First-principles data

At the r2SCAN+rVV10 level, B1 Se3 Ta1 (P3m1) shows an enthalpy of formation of -0.49 eV per atom.

At the r²SCAN level, La3 Pd4 (R-3) shows an enthalpy of formation of -0.86 eV per atom.

According to r²SCAN, Li3 N1 O3 U1 (Immm) has an enthalpy of formation of -2.35 eV per atom.

At the HSE level, B2 Be1 C1 N4 (I-42m) shows an enthalpy of formation of -0.86 eV per atom.

According to HSE, Ca2CdO2Cl2 (C2/m) has an enthalpy of formation of -2.27 eV per atom.

At the r²SCAN level, LiTi2O4 spinel shows an enthalpy of formation of -3.10 eV per atom.

At the r²SCAN level, Ag1 Se1 (R-3m) shows an enthalpy of formation of -0.01 eV per atom.

According to r²SCAN, CaLaO2(O2) (Cm) has an enthalpy of formation of -2.54 eV per atom.